Computed values

crystal  case  method  remark  result
alpha-cristobalite SiO<sub>2</sub> (101) surface carrying 4.9 × 10¹⁴ single silanols/cm²  band of the Hf-O stretch of OH bonded to Hf (the higher in wavenumber of 2 such; one mode per cell) at the reacting site after the step Hf-O-H* + SiCl4 → Hf-O-SiCl3* + HCl (earlier: HfCl4 binds at O-H and loses Cl as HCl, then H2O replaces the grafted group's Cl with OH, releasing HCl (three times)), A<sub>cell</sub> = 1.6 nm²  rev-vdW-DF2  not checked against measurements; the product may have lower forms  absolute IR intensity A per cell (E-field perpendicular to the surface) 11 km/mol
β-Si<sub>3</sub>N<sub>4</sub>(0001) covered with NH<sub>2</sub> (6.0 nm⁻²) and NH (6.0 nm⁻²)  band of the bend of NH bonded to two Si (one mode per cell) at the reacting site before the step N-MoF5* + NH3 → N-MoF4(NH2)* + HF (earlier: MoF6 binds at N-H and loses F as HF; one surface proton had also moved), A<sub>cell</sub> = 1.5 nm²  PBEsol  not checked against measurements  absolute IR intensity A per cell (E-field perpendicular to the surface) 6.0 km/mol
otherwise H-covered Si(110)  band of the bend of H bonded to Ge and Si (the higher in wavenumber of 2 such; one mode per cell) at the reacting site after the step GeH3* → GeH* + H2(g) (at two bonded surface atoms (Si-GeH3 and Si-H)), 1.3 nm² cell  r2SCAN+rVV10  not checked against measurements; this method's intensities are noisy on Si and Ge, and weak ones by twofold or more; the product may have lower forms  absolute IR intensity A per cell (E-field perpendicular to the surface) 2.7 km/mol
bare Cu(111) surface  band of the up-and-down vibration of H bonded to three Cu (one mode per cell) at the reacting site after the step EtSH → SEt* + H* (EtSH dissociates at a bond to H), A<sub>cell</sub> = 0.9 nm²  rev-vdW-DF2  not checked against measurements; the product may have lower forms  absolute IR intensity A per cell (E-field perpendicular to the surface) 0.5 km/mol
clean Si0.75Ge0.25(001)-2×1  band of the wag of SiH2 bonded to Si (mixed with the wag of H bonded to two Si; one mode per cell) at the reacting site after the step Si2H6(g) → Si2H5* + H* (at the two atoms of one dimer (bare Si and bare Si)), 2.4 nm² cell  PBEsol  not checked against measurements; the product may have lower forms; rough, from few k-points  infrared intensity per cell, sum of the two in-plane polarizations 240 km/mol
GaN(0001), with NH2 on three in four of the top Ga atoms and NH3 on the rest  band of the scissor of NH2 bonded to Ga (the 3rd highest in wavenumber of 4 such; 2 modes per cell), 1.0 nm² cell  r2SCAN+rVV10  not checked against measurements; the slab has an unscreened polarization field  absolute IR intensity A per cell (E-field perpendicular to the surface) 0.0 km/mol
(2×1)-reconstructed Ge(100) surface with each dimer atom capped by a single H  band of the rock of CH2 bonded to C and N (mixed with the rock of CH3 bonded to C; rock of CH3 bonded to N; the higher in wavenumber of 2 such; 2 modes per cell) at the reacting site after the step Ge-H* + Hf(NEtMe)4 → Ge-Hf(NEtMe)3* + HNEtMe, A<sub>cell</sub> = 1.3 nm²  rev-vdW-DF2  not checked against measurements; the product may have lower forms  absolute IR intensity A per cell (E-field perpendicular to the surface) 5.7 km/mol
hydroxylated monoclinic HfO<sub>2</sub>(-111) with terminal and bridging OH densities of 2.3 and 2.3 nm⁻² respectively  band of the bend of OH bonded to Hf (one mode per cell) at the reacting site before the step O-H* + ZnEt2 → O-ZnEt* + C2H6, A<sub>cell</sub> = 1.3 nm²  r2SCAN+rVV10  not checked against measurements  absolute IR intensity A per cell (E-field perpendicular to the surface) 27 km/mol